Computed values

SevenNet-0 (machine-learned potential) predicts that RhAl3 (Pm-3n) (remark: without LO-TO splitting) has a highest zone-center phonon of 523 cm⁻¹.